| crystal | symmetry | functional | result |
|---|---|---|---|
| PtVTe$_{2}$ | P2$_{1}$/c | r2SCAN+rVV10 | EFG V$_{zz}$ (Pt) 13.7 ×10²¹ V/m²; quadrupole asymmetry parameter for platinum 0.37; EFG V$_{zz}$ (V) 1.82 ×10²¹ V/m² |
| PtAgAuZn | P4mm | DFT (r2SCAN) | EFG V$_{zz}$ (Pt) 14.1 ×10²¹ V/m²; quadrupole asymmetry parameter for platinum 0.00; EFG V$_{zz}$ (Au) 7.65 ×10²¹ V/m²; quadrupole asymmetry parameter for gold 0.00 |
| CsOsTaO$_{6}$ | Imma | DFT (r2SCAN) | EFG V$_{zz}$ (Os) -14.4 ×10²¹ V/m²; quadrupole asymmetry parameter for osmium 0.45 |
| Ni$_{3}$Au$_{2}$Ga$_{2}$ | R-3m | DFT (r2SCAN) | EFG V$_{zz}$ (Au) -9.58 ×10²¹ V/m²; quadrupole asymmetry parameter for gold 0.00; magnitude of e²qQ/h at the Au site 127 MHz; highest nuclear quadrupole resonance frequency of gold 63.4 MHz |
| PtCu2Au5 | Pbam | DFT (r2SCAN) | EFG V$_{zz}$ (Pt) -5.77 ×10²¹ V/m²; quadrupole asymmetry parameter for platinum 0.23 |
| Pt$_{2}$ZrGa | Cmcm | DFT (r2SCAN) | EFG V$_{zz}$ (Pt) 18.7 ×10²¹ V/m²; quadrupole asymmetry parameter for platinum 0.75 |
| Y$_{3}$Mg$_{3}$IrPd$_{2}$ | P-62m | DFT (r2SCAN) | EFG V$_{zz}$ (Ir) 7.43 ×10²¹ V/m²; quadrupole asymmetry parameter for iridium 0.00; magnitude of e²qQ/h at the Ir site 147 MHz; highest nuclear quadrupole resonance frequency of iridium 73.3 MHz |
| ScIr$_{2}$Al$_{2}$ | P4/mbm | DFT (r2SCAN) | EFG V$_{zz}$ (Ir) -27.2 ×10²¹ V/m²; quadrupole asymmetry parameter for iridium 0.04 |
| Nb$_{4}$Rh$_{5}$Ir | P-1 | DFT (r2SCAN) | EFG V$_{zz}$ (Ir) -4.57 ×10²¹ V/m²; quadrupole asymmetry parameter for iridium 0.81; magnitude of e²qQ/h at the Ir site 90.1 MHz; highest nuclear quadrupole resonance frequency of iridium 49.8 MHz |
| AgIrS$_{2}$ | P2$_{1}$/m | DFT (r2SCAN) | EFG V$_{zz}$ (Ir) 13.8 ×10²¹ V/m²; quadrupole asymmetry parameter for iridium 0.01; magnitude of e²qQ/h at the Ir site 273 MHz; highest nuclear quadrupole resonance frequency of iridium 136 MHz |
| Y$_{4}$PtZn$_{3}$ | P4/mmm | DFT (r2SCAN) | EFG V$_{zz}$ (Pt) -6.63 ×10²¹ V/m²; quadrupole asymmetry parameter for platinum 0.00 |
| ordered Mg$_{0.5}$Hg$_{0.25}$Zn$_{0.25}$S | I-42m | DFT (r2SCAN) | EFG V$_{zz}$ (Hg) 4.59 ×10²¹ V/m²; quadrupole asymmetry parameter for mercury 0.00; magnitude of e²qQ/h at the Hg site 43.0 MHz; highest nuclear quadrupole resonance frequency of mercury 21.5 MHz |
| YPtAl$_{3}$ | I4mm | DFT (r2SCAN) | EFG V$_{zz}$ (Pt) 2.45 ×10²¹ V/m²; quadrupole asymmetry parameter for platinum 0.00 |
| K$_{5}$OsO$_{6}$ | C2/m | DFT (r2SCAN) | EFG V$_{zz}$ (Os) 18.4 ×10²¹ V/m²; quadrupole asymmetry parameter for osmium 0.03; magnitude of e²qQ/h at the Os site 383 MHz; highest nuclear quadrupole resonance frequency of osmium 191 MHz |
| K$_{2}$AuBr$_{2}$Cl$_{2}$ | Fmmm | r2SCAN+rVV10 | EFG V$_{zz}$ (Au) 21.4 ×10²¹ V/m²; quadrupole asymmetry parameter for gold 0.16 |
| SrAu2Ga | R-3m | DFT (r2SCAN) | EFG V$_{zz}$ (Au) 22.6 ×10²¹ V/m²; quadrupole asymmetry parameter for gold 0.00 |